Computed values

compound; symmetry; system; method; remark; E_vac − E_CBM [eV]
MoSeTe; -; isolated sheet; DFT (PBEsol); -; 3.7
GaGeSe; R-3m; isolated sheet, layer count 2; DFT-LDA; -; 4.5
vanadium(IV) sulfide; Cmce; isolated sheet, layer count 2; mBEEF; -; 5.9
ZnPbF6; R-3; (10-10)-oriented surface, slab thickness = 4.6 Å; HSE06 hybrid DFT; -; 8.1
In2Ga2N3As; P3m1; (11-20) surface, 7.1 Å film; HSE06 hybrid DFT; -; 4.3
Sr2CuCrO3S; P4/nmm; (100)-oriented surface, slab thickness = 9.7 Å; HSE06 hybrid DFT; -; 1.8
lead hexafluorozirconate; Cmme; (110)-oriented surface, slab thickness = 6.2 Å; r2SCAN meta-GGA; -; 2.6
MgSn2Sb2; Cmc21; (010)-oriented surface, slab thickness = 8.6 Å; DFT-LDA; -; 4.4
RbSnCl3; Amm2; (010) surface, 19.0 Å film; DFT (PBEsol); doubtful: the cells may differ in a second way, such as a distortion that only some of them made, so their differences needn't come from the stated change; 3.2
LaCuS2; P3m1; (11-20)-oriented surface, slab thickness = 6.1 Å; r2SCAN meta-GGA; -; 2.6
SrCaMgP2; -; (110) film, about 8 Å thick (on the ordered crystal's own axes), with Cd for the outermost Ca; DFT (PBEsol); -; 3.0
HfVO4; P21/c; (010)-oriented surface, slab thickness = 7.7 Å; HISS; -; 5.5